Relaxed structures from a DFT study of a Ga vacancy near the interface of pseudomorphic Al0.25Ga0.75N on GaN(0001)

They can include metastable forms and reference structures, such as a clean host or a free molecule. Learned potentials proposed many of the starting structures, and made any amorphous part.

A periodic cell (Al40Ga279N320, net moment 3 μB), relaxed in HSE06:
639
Lattice="12.7344 11.0283 0 -12.7344 11.0283 0 0 0 25.7721" pbc="T T T"
N -9.394 12.958 0.61
N -0.169 1.938 0.651
N -4.775 4.592 0.713
N -1.591 4.604 0.714
N 1.59 4.607 0.711
N 4.776 4.603 0.714
N -6.364 7.349 0.668
N -3.185 7.357 0.711
N -0.001 7.357 0.668
N 3.183 7.36 0.712
N 6.366 7.355 0.667
N -11.141 9.913 0.65
N -7.95 10.103 0.711
N -4.77 10.108 0.712
N -1.594 10.11 0.712
N 1.593 10.111 0.712
N 4.771 10.111 0.712
N 7.955 10.107 0.712
N 11.127 10.101 0.711
N -6.361 12.864 0.714
N -3.182 12.866 0.667
N 0 12.87 0.712
N 3.182 12.868 0.667
N 6.364 12.868 0.711
N 9.541 12.862 0.67
N -4.782 15.62 0.712
N -1.593 15.619 0.712
N 1.589 15.625 0.713
N 4.779 15.619 0.712
N -3.189 18.379 0.712
N -0.009 18.374 0.67
N 3.191 18.376 0.714
Ga -3.18 3.668 1.335
Ga -4.778 6.434 1.336
Ga -1.589 6.444 1.337
Ga 1.587 6.447 1.337
Ga 4.779 6.442 1.337
Ga -6.359 9.18 1.337
Ga -3.182 9.192 1.349
Ga 0 9.189 1.336
Ga 3.182 9.194 1.349
Ga 6.363 9.185 1.336
Ga -4.766 11.948 1.337
Ga 7.955 11.948 1.337
Ga -1.596 11.952 1.335
Ga 1.595 11.952 1.335
Ga 4.767 11.952 1.336
Ga -6.374 14.701 1.347
Ga -3.188 14.697 1.335
Ga -0.001 14.706 1.348
Ga 3.182 14.7 1.335
Ga 6.369 14.703 1.349
Ga -4.786 17.461 1.335
Ga -1.595 17.458 1.337
Ga 1.586 17.468 1.335
Ga 4.786 17.459 1.337
Ga 0.014 3.705 1.367
Ga 3.169 3.687 1.353
Ga -9.519 9.188 1.367
Ga 9.538 9.183 1.35
Ga -7.957 11.93 1.353
Ga 11.119 11.923 1.356
Ga -0.033 20.21 1.355
N -3.184 3.674 3.294
N -0.002 3.687 3.308
N 3.183 3.685 3.3
N -4.777 6.434 3.294
N -1.591 6.439 3.294
N 1.589 6.437 3.295
N 4.776 6.438 3.294
N -9.543 9.183 3.308
N -6.366 9.187 3.295
N -3.184 9.192 3.302
N -0.001 9.19 3.294
N 3.182 9.192 3.302
N 6.365 9.189 3.294
N 9.547 9.189 3.303
N -7.952 11.944 3.3
N -4.771 11.947 3.294
N -1.594 11.949 3.293
N 1.592 11.95 3.293
N 4.771 11.949 3.293
N 7.955 11.947 3.294
N 11.128 11.943 3.3
N -6.369 14.704 3.301
N -3.186 14.701 3.293
N -0.002 14.705 3.301
N 3.183 14.703 3.293
N 6.367 14.703 3.301
N -4.78 17.462 3.293
N -1.595 17.459 3.294
N 1.589 17.463 3.294
N 4.779 17.459 3.294
N -0.011 20.209 3.3
N -11.145 11.947 3.468
Ga -0.02 1.847 3.917
Ga -4.776 4.596 3.93
Ga -1.598 4.602 3.934
Ga 1.592 4.6 3.941
Ga 4.777 4.601 3.933
Ga -6.366 7.351 3.935
Ga -3.185 7.353 3.932
Ga -0.001 7.355 3.935
Ga 3.182 7.354 3.932
Ga 6.366 7.354 3.935
Ga -11.145 10.088 3.917
Ga -7.956 10.108 3.941
Ga -4.776 10.11 3.932
Ga -1.591 10.111 3.931
Ga 1.59 10.112 3.931
Ga 4.774 10.111 3.931
Ga 7.955 10.109 3.933
Ga 11.138 10.107 3.942
Ga -9.536 12.876 3.919
Ga -6.362 12.866 3.933
Ga -3.183 12.866 3.934
Ga -0.001 12.866 3.931
Ga 3.182 12.867 3.934
Ga 6.364 12.865 3.932
Ga 9.542 12.868 3.937
Ga -4.777 15.623 3.93
Ga -1.596 15.621 3.931
Ga 1.591 15.623 3.93
Ga 4.775 15.622 3.931
Ga -3.187 18.377 3.932
Ga -0.004 18.373 3.937
Ga 3.185 18.372 3.933
N -0.011 1.843 5.888
N -4.777 4.596 5.888
N -1.595 4.598 5.889
N 1.591 4.598 5.893
N 4.776 4.598 5.889
N -6.368 7.352 5.89
N -3.185 7.353 5.888
N -0.001 7.354 5.89
N 3.182 7.353 5.889
N 6.366 7.353 5.89
N -11.144 10.099 5.888
N -7.958 10.108 5.893
N -4.776 10.11 5.889
N -1.592 10.11 5.888
N 1.59 10.11 5.888
N 4.774 10.11 5.888
N 7.957 10.11 5.889
N 11.14 10.108 5.894
N -9.544 12.871 5.89
N -6.365 12.866 5.889
N -3.184 12.866 5.89
N -0.001 12.866 5.887
N 3.182 12.867 5.889
N 6.365 12.866 5.888
N 9.546 12.867 5.891
N -4.776 15.624 5.887
N -1.594 15.622 5.888
N 1.591 15.623 5.887
N 4.774 15.622 5.888
N -3.186 18.379 5.889
N -0.003 18.377 5.891
N 3.184 18.377 5.889
Ga -3.186 3.677 6.525
Ga -0.003 3.678 6.525
Ga 3.184 3.678 6.525
Ga -4.776 6.433 6.525
Ga -1.594 6.435 6.525
Ga 1.591 6.436 6.527
Ga 4.774 6.435 6.525
Ga -9.551 9.188 6.525
Ga -6.367 9.19 6.527
Ga -3.184 9.191 6.525
Ga -0.001 9.192 6.525
Ga 3.182 9.191 6.524
Ga 6.365 9.191 6.525
Ga 9.547 9.189 6.527
Ga -11.144 11.947 6.505
Ga -7.958 11.948 6.525
Ga -4.776 11.947 6.525
Ga -1.592 11.948 6.524
Ga 1.59 11.948 6.524
Ga 4.774 11.948 6.525
Ga 7.955 11.947 6.526
Ga 11.139 11.948 6.526
Ga -6.368 14.705 6.525
Ga -3.185 14.704 6.524
Ga -0.001 14.704 6.524
Ga 3.182 14.705 6.524
Ga 6.366 14.704 6.524
Ga -4.777 17.461 6.525
Ga -1.595 17.459 6.525
Ga 1.591 17.46 6.525
Ga 4.775 17.46 6.525
Ga -0.002 20.216 6.526
N -3.185 3.677 8.48
N -0.002 3.677 8.483
N 3.183 3.678 8.481
N -4.776 6.433 8.48
N -1.593 6.434 8.481
N 1.591 6.435 8.481
N 4.774 6.434 8.481
N -9.551 9.189 8.483
N -6.367 9.19 8.481
N -3.184 9.191 8.483
N -0.001 9.191 8.48
N 3.182 9.191 8.482
N 6.365 9.191 8.48
N 9.548 9.19 8.484
N -11.144 11.947 8.47
N -7.959 11.947 8.481
N -4.776 11.947 8.481
N -1.593 11.948 8.48
N 1.59 11.948 8.48
N 4.774 11.948 8.48
N 7.957 11.947 8.481
N 11.14 11.947 8.481
N -6.368 14.705 8.482
N -3.185 14.705 8.48
N -0.001 14.704 8.482
N 3.182 14.705 8.48
N 6.366 14.704 8.482
N -4.777 17.461 8.48
N -1.594 17.461 8.481
N 1.591 17.461 8.48
N 4.774 17.461 8.48
N -0.002 20.218 8.481
Ga 0 1.836 9.113
Ga -4.776 4.596 9.117
Ga -1.594 4.596 9.117
Ga 1.592 4.596 9.117
Ga 4.773 4.596 9.117
Ga -6.368 7.352 9.115
Ga -3.185 7.351 9.117
Ga -0.001 7.353 9.115
Ga 3.183 7.352 9.117
Ga 6.366 7.353 9.115
Ga -11.145 10.112 9.113
Ga -7.959 10.11 9.117
Ga -4.777 10.11 9.118
Ga -1.592 10.111 9.117
Ga 1.589 10.111 9.117
Ga 4.775 10.11 9.117
Ga 7.956 10.11 9.118
Ga 11.142 10.11 9.117
Ga -9.554 12.865 9.11
Ga -6.368 12.865 9.117
Ga -3.185 12.866 9.115
Ga -0.001 12.865 9.117
Ga 3.182 12.867 9.115
Ga 6.366 12.865 9.117
Ga 9.549 12.867 9.115
Ga -4.776 15.624 9.117
Ga -1.594 15.624 9.117
Ga 1.592 15.624 9.117
Ga 4.773 15.624 9.117
Ga -3.185 18.379 9.118
Ga -0.001 18.38 9.115
Ga 3.182 18.379 9.117
N -0.001 1.835 11.071
N -4.774 4.597 11.074
N -1.596 4.597 11.074
N 1.593 4.597 11.074
N 4.772 4.597 11.074
N -3.185 7.35 11.074
N -6.368 7.352 11.069
N -0.001 7.353 11.069
N 3.182 7.35 11.074
N 6.366 7.352 11.069
N -11.146 10.111 11.071
N -7.958 10.111 11.073
N -4.779 10.111 11.074
N -1.591 10.111 11.074
N 1.588 10.111 11.074
N 4.776 10.111 11.074
N 7.955 10.111 11.074
N 11.143 10.111 11.074
N -9.552 12.866 11.066
N -6.368 12.864 11.074
N -3.185 12.867 11.069
N -0.001 12.864 11.074
N 3.182 12.866 11.069
N 6.366 12.864 11.074
N 9.549 12.867 11.069
N -4.774 15.625 11.074
N -1.595 15.625 11.074
N 1.593 15.625 11.074
N 4.772 15.625 11.074
N -3.185 18.378 11.074
N -0.001 18.38 11.069
N 3.182 18.377 11.074
Ga -3.185 3.674 11.712
Ga -0.001 3.676 11.699
Ga 3.182 3.673 11.71
Ga -4.778 6.434 11.712
Ga -1.591 6.435 11.712
Ga 1.589 6.435 11.711
Ga 4.776 6.435 11.712
Ga -9.552 9.191 11.698
Ga -6.368 9.188 11.711
Ga -3.185 9.191 11.7
Ga -0.001 9.188 11.712
Ga 3.182 9.191 11.7
Ga 6.366 9.188 11.712
Ga 9.549 9.19 11.7
Ga -11.142 11.949 11.71
Ga -7.963 11.949 11.71
Ga -4.775 11.949 11.712
Ga -1.595 11.949 11.712
Ga 1.593 11.949 11.712
Ga 4.772 11.949 11.712
Ga 7.96 11.949 11.712
Ga 11.14 11.949 11.71
Ga -6.368 14.705 11.7
Ga -3.185 14.702 11.712
Ga -0.001 14.704 11.7
Ga 3.182 14.702 11.712
Ga 6.366 14.705 11.7
Ga -4.779 17.463 11.712
Ga -1.591 17.462 11.712
Ga 1.589 17.462 11.712
Ga 4.776 17.463 11.712
Ga -0.001 20.217 11.71
N -0.001 3.676 13.647
N -9.552 9.19 13.647
N -3.185 9.191 13.649
N 3.182 9.191 13.649
N 9.549 9.19 13.648
N -6.368 14.705 13.648
N -0.001 14.704 13.649
N 6.366 14.705 13.649
N -3.185 3.642 13.672
N 3.182 3.642 13.671
N -4.806 6.451 13.672
N -1.563 6.451 13.672
N 1.56 6.451 13.672
N 4.804 6.451 13.672
N -6.368 9.156 13.672
N -0.001 9.156 13.672
N 6.366 9.156 13.672
N -11.114 11.965 13.671
N -7.99 11.965 13.671
N -4.746 11.965 13.672
N -1.623 11.965 13.672
N 1.621 11.965 13.673
N 4.744 11.965 13.673
N 7.988 11.965 13.672
N 11.111 11.965 13.671
N -3.185 14.67 13.672
N 3.182 14.67 13.672
N -4.807 17.479 13.672
N -1.563 17.479 13.672
N 1.561 17.479 13.672
N 4.804 17.479 13.672
N -0.001 20.184 13.671
Ga -0.001 1.84 14.287
Ga -4.778 4.595 14.289
Ga -1.591 4.595 14.288
Ga 1.589 4.594 14.287
Ga 4.776 4.595 14.287
Al -6.368 7.352 14.274
Ga -3.185 7.354 14.289
Al -0.001 7.353 14.274
Ga 3.182 7.355 14.288
Al 6.366 7.352 14.275
Ga -11.142 10.109 14.287
Ga -7.962 10.109 14.287
Ga -4.775 10.109 14.288
Ga -1.595 10.109 14.289
Ga 1.592 10.109 14.289
Ga 4.773 10.109 14.289
Ga 7.959 10.109 14.288
Ga 11.14 10.109 14.287
Al -9.552 12.866 14.273
Ga -6.368 12.868 14.287
Al -3.185 12.867 14.275
Ga -0.001 12.868 14.289
Al 3.182 12.867 14.275
Ga 6.366 12.868 14.289
Al 9.55 12.866 14.274
Ga -4.778 15.623 14.288
Ga -1.591 15.623 14.289
Ga 1.589 15.622 14.289
Ga 4.776 15.623 14.289
Ga -3.185 18.382 14.288
Al -0.001 18.38 14.274
Ga 3.182 18.382 14.288
N -0.001 1.873 16.243
N -4.807 4.578 16.245
N -1.563 4.578 16.244
N 1.56 4.578 16.244
N 4.805 4.578 16.244
N -6.368 7.352 16.169
N -3.185 7.388 16.245
N -0.001 7.353 16.169
N 3.183 7.388 16.244
N 6.366 7.353 16.17
N -11.113 10.092 16.243
N -7.99 10.092 16.244
N -4.746 10.092 16.244
N -1.623 10.092 16.245
N 1.621 10.092 16.245
N 4.744 10.092 16.245
N 7.988 10.092 16.245
N 11.111 10.092 16.244
N -9.552 12.867 16.168
N -6.368 12.902 16.244
N -3.184 12.867 16.17
N -0.001 12.902 16.245
N 3.182 12.867 16.17
N 6.366 12.902 16.245
N 9.549 12.867 16.169
N -4.806 15.606 16.245
N -1.563 15.606 16.245
N 1.56 15.606 16.245
N 4.805 15.606 16.245
N -3.185 18.415 16.245
N -0.001 18.38 16.169
N 3.183 18.415 16.244
Ga -3.185 3.668 16.847
Al -0.001 3.677 16.842
Ga 3.183 3.668 16.846
Ga -4.784 6.437 16.848
Ga -1.586 6.438 16.848
Ga 1.583 6.438 16.847
Ga 4.781 6.438 16.847
Al -9.552 9.19 16.842
Ga -6.368 9.182 16.847
Al -3.185 9.191 16.844
Ga -0.001 9.183 16.848
Al 3.182 9.191 16.844
Ga 6.366 9.182 16.848
Al 9.549 9.19 16.843
Ga -11.136 11.952 16.846
Ga -7.967 11.952 16.846
Ga -4.769 11.952 16.847
Ga -1.6 11.952 16.849
Ga 1.598 11.952 16.849
Ga 4.767 11.952 16.849
Ga 7.965 11.952 16.848
Ga 11.134 11.952 16.846
Al -6.368 14.705 16.843
Ga -3.185 14.696 16.849
Al -0.001 14.705 16.845
Ga 3.182 14.696 16.849
Al 6.366 14.705 16.845
Ga -4.784 17.466 16.848
Ga -1.586 17.466 16.848
Ga 1.583 17.465 16.847
Ga 4.782 17.466 16.848
Ga -0.001 20.21 16.846
N -0.002 3.677 18.734
N -9.552 9.19 18.734
N -3.184 9.191 18.737
N 3.182 9.191 18.737
N 9.548 9.19 18.735
N -6.368 14.705 18.735
N -0.001 14.705 18.737
N 6.366 14.705 18.737
N -3.185 3.639 18.804
N 3.183 3.639 18.803
N -4.808 6.452 18.805
N -1.56 6.453 18.805
N 1.558 6.454 18.803
N 4.807 6.453 18.804
N -6.367 9.152 18.803
N -0.001 9.154 18.805
N 6.366 9.153 18.805
N -11.111 11.966 18.803
N -7.992 11.966 18.803
N -4.743 11.966 18.804
N -1.625 11.967 18.806
N 1.623 11.967 18.806
N 4.742 11.967 18.806
N 7.99 11.966 18.805
N 11.108 11.966 18.803
N -3.185 14.667 18.806
N 3.183 14.667 18.806
N -4.809 17.48 18.805
N -1.561 17.48 18.805
N 1.558 17.48 18.804
N 4.807 17.48 18.805
N -0.001 20.18 18.803
Ga -0.002 1.847 19.405
Ga -4.783 4.591 19.41
Ga -1.587 4.592 19.407
Ga 1.584 4.593 19.404
Ga 4.782 4.592 19.407
Al -6.368 7.352 19.408
Ga -3.184 7.36 19.41
Al -0.001 7.353 19.408
Ga 3.183 7.361 19.409
Al 6.366 7.353 19.408
Ga -11.137 10.104 19.405
Ga -7.966 10.105 19.405
Ga -4.769 10.106 19.409
Ga -1.6 10.106 19.41
Ga 1.597 10.106 19.41
Ga 4.767 10.106 19.41
Ga 7.964 10.106 19.409
Ga 11.133 10.105 19.405
Al -9.551 12.867 19.404
Ga -6.367 12.875 19.407
Al -3.185 12.867 19.409
Ga -0.001 12.875 19.41
Al 3.183 12.867 19.409
Ga 6.366 12.874 19.41
Al 9.549 12.867 19.407
Ga -4.784 15.62 19.41
Ga -1.586 15.62 19.41
Ga 1.584 15.62 19.41
Ga 4.781 15.62 19.41
Ga -3.185 18.388 19.409
Al -0.001 18.38 19.407
Ga 3.183 18.387 19.408
N -6.367 7.352 21.298
N -0.001 7.353 21.298
N 6.366 7.353 21.298
N -9.551 12.867 21.294
N -3.185 12.867 21.298
N 3.183 12.867 21.299
N 9.549 12.867 21.296
N -0.001 18.379 21.296
N -0.002 1.876 21.363
N -4.808 4.576 21.368
N -1.561 4.577 21.365
N 1.558 4.579 21.361
N 4.808 4.578 21.364
N -3.184 7.39 21.368
N 3.183 7.39 21.367
N -11.111 10.089 21.363
N -7.99 10.089 21.361
N -4.744 10.091 21.367
N -1.625 10.092 21.368
N 1.623 10.092 21.368
N 4.742 10.091 21.368
N 7.989 10.091 21.367
N 11.107 10.089 21.362
N -6.367 12.904 21.364
N -0.001 12.905 21.368
N 6.366 12.904 21.368
N -4.81 15.604 21.368
N -1.561 15.605 21.368
N 1.558 15.606 21.369
N 4.807 15.605 21.368
N -3.185 18.417 21.367
N 3.183 18.416 21.365
Ga -3.183 3.667 21.972
Al 0 3.679 21.965
Ga 3.182 3.671 21.962
Ga -4.783 6.437 21.971
Ga -1.585 6.438 21.971
Ga 1.583 6.439 21.97
Ga 4.782 6.438 21.971
Al -9.549 9.189 21.965
Ga -6.367 9.181 21.97
Al -3.184 9.191 21.972
Ga -0.001 9.182 21.971
Al 3.182 9.191 21.972
Ga 6.365 9.182 21.971
Al 9.548 9.19 21.971
Ga -7.964 11.949 21.962
Ga 11.132 11.95 21.964
Ga -11.136 11.952 21.956
Ga -4.769 11.952 21.971
Ga -1.6 11.952 21.971
Ga 1.598 11.953 21.971
Ga 4.767 11.952 21.971
Ga 7.966 11.952 21.971
Al -6.369 14.704 21.973
Ga -3.185 14.696 21.971
Al -0.001 14.705 21.973
Ga 3.183 14.697 21.972
Al 6.367 14.705 21.973
Ga -4.785 17.465 21.971
Ga -1.586 17.466 21.971
Ga 1.583 17.467 21.972
Ga 4.782 17.466 21.971
Ga -0.004 20.209 21.964
N -3.181 3.635 23.93
N 3.179 3.64 23.915
N 0.003 3.679 23.856
N -4.809 6.452 23.928
N -1.557 6.453 23.928
N 1.557 6.455 23.927
N 4.807 6.452 23.928
N -6.366 9.149 23.928
N -9.547 9.192 23.856
N -3.183 9.191 23.866
N -0.001 9.152 23.928
N 3.182 9.192 23.866
N 6.365 9.151 23.928
N 9.548 9.189 23.865
N -11.11 11.966 23.92
N -7.993 11.962 23.915
N -4.743 11.967 23.928
N -1.627 11.968 23.928
N 1.625 11.969 23.928
N 4.74 11.968 23.928
N 7.993 11.967 23.928
N 11.107 11.962 23.919
N -6.372 14.702 23.867
N -3.186 14.665 23.928
N -0.001 14.706 23.866
N 3.183 14.667 23.929
N 6.368 14.705 23.866
N -4.813 17.48 23.928
N -1.559 17.482 23.928
N 1.557 17.485 23.93
N 4.809 17.482 23.928
N -0.005 20.181 23.919
Ga 0.009 1.838 24.507
Ga -4.778 4.591 24.531
Ga -1.583 4.591 24.532
Ga 1.587 4.594 24.527
Ga 4.774 4.59 24.532
Al -6.366 7.351 24.539
Ga -3.183 7.357 24.53
Al -0.001 7.354 24.539
Ga 3.183 7.359 24.53
Al 6.365 7.352 24.539
Ga -11.139 10.118 24.507
Ga -7.963 10.107 24.527
Ga -4.771 10.107 24.53
Ga -1.597 10.108 24.53
Ga 1.595 10.108 24.53
Ga 4.769 10.108 24.53
Ga 7.961 10.107 24.53
Ga 11.136 10.106 24.526
Al -9.556 12.864 24.514
Ga -6.373 12.869 24.532
Al -3.186 12.867 24.539
Ga -0.001 12.873 24.53
Al 3.182 12.868 24.54
Ga 6.367 12.872 24.53
Al 9.554 12.864 24.541
Ga -4.784 15.619 24.531
Ga -1.59 15.622 24.53
Ga 1.586 15.624 24.531
Ga 4.78 15.622 24.53
Ga -3.186 18.384 24.53
Al -0.001 18.385 24.541
Ga 3.184 18.39 24.532
